DFT results

Ti2B2O7 (C2/c) was studied in r2SCAN meta-GGA, where its volume equals 9 A^3/atom.